Computed values

With PET-OMat-S+D3(BJ) (machine-learned potential), we obtain for CaCs2O2 (#164) a bulk modulus B0 of 23 GPa.
With MACE-MPA-0 (machine-learned potential), we obtain for Pb2Sn2HgS5 (Cm) a bulk modulus B0 of 32 GPa.
With DFT-HSE06, we obtain for Sc2ZrGa (P4/mmm) a bulk modulus B0 of 81 GPa.
With DFT-HSE06, we obtain for Ba2Mg3Si (R-3m) a bulk modulus B0 of 30 GPa.
Calculations on InNa2SbI3Br3 (#1) with MACE-MPA-0 (machine-learned potential) yield a bulk modulus B0 of 11 GPa.
Calculations on Sn2Hf2O (#123) with DFT-PBEsol yield a bulk modulus B0 of 114 GPa.
Calculations on Ag2GaBSe4 (I-4) with DFT-r2SCAN yield a bulk modulus B0 of 67 GPa.
Calculations on Ga6As5Sb (#156) with GFN1-xTB (tight binding) yield a bulk modulus B0 of 56 GPa.
Calculations on Ga4C3 (R-3m) with DFT-PBEsol yield a bulk modulus B0 of 148 GPa.
With EAM (force field), we obtain for CuAg2W (#123) a bulk modulus B0 of 146 GPa.
Calculations on OsTaLiSi (#216) with PET-OMat-S (machine-learned potential) yield a bulk modulus B0 of 201 GPa.
Calculations on GaNiRuSc (#216) with DFT-HSE06 yield a bulk modulus B0 of 167 GPa.